## tetragonal CsPb2Br5 (I4/mcm), Ba substituting for Cs, 1 in 4
DFT-LDA results
remark: doubtful: the moment doesn't fit the electron count, so bands are partly filled on this k-mesh
net spin moment of the cell: 0.513 μB
largest spin moment on one atom: 0.073 μB

## ordered Mg0.25Zn0.75O (P3m1), Ag replacing Zn (site 4 of 6), 16.7% Ag
GGA-PBE results
net spin moment of the cell: 1 μB
largest spin moment on one atom: 0.570 μB

## Nb1 O6 Sb1 Ti1 (P-1), N replacing O (site 4 of 6), 4.17% N
LAK results
net spin moment of the cell: 1 μB
largest spin moment on one atom: 0.589 μB

## aluminum nitride AlN, Sn replacing Al, 1 in 24
GGA-PBE results
net spin moment of the cell: 0.926 μB
largest spin moment on one atom: 0.138 μB

## rutile GeO2, Ag replacing Ge, 12.5% Ag
GGA-PBE results
remark: doubtful
net spin moment of the cell: 0.500 μB
largest spin moment on one atom: 0.171 μB

## C5 Pb1 Si4 (I-4), neutral Si vacancy, 30-atom cell
GGA-PBE results
net spin moment of the cell: 2 μB
largest spin moment on one atom: 0.219 μB

## lutetium iron gallium oxide LuFeGaO4 (R3m), neutral Fe on the Lu site, 28-atom cell
GGA-PBEsol results
net spin moment of the cell: 21.02 μB
largest spin moment on one atom: 3.700 μB

## ordered AlSe0.5S0.5 (R3m), P replacing S (site 1 of 2), 1 in 8
PBE+D3(BJ) results
remark: doubtful: the moment doesn't fit the electron count, so bands are partly filled on this k-mesh
net spin moment of the cell: 0.790 μB
largest spin moment on one atom: 0.146 μB